{"compound": "Ir(111) with a quarter monolayer of O adsorbed at fcc hollows in a (2×2) pattern", "system": "surface Ir atom (bonded to 9 Ir, and to C of the adsorbate; 1.1 Å below the adsorbate-free surface's top heavy atom) beside reacted Co(CO)3(NO) (split into C2CoNO3 (on Ir) and CO (on Ir and O)), coverage = 0.98/nm2", "method": "PBEsol ΔSCF on r²SCAN+rVV10 geometries", "remark": "its lab check passed, but had no case like this; other products may be lower", "Ir 4f7/2 binding energy (referenced to the Fermi level, calibrated to one measured line) [eV]": 60.73, "Ir 4f7/2 core-level shift with respect to the substrate line [eV]": -0.08}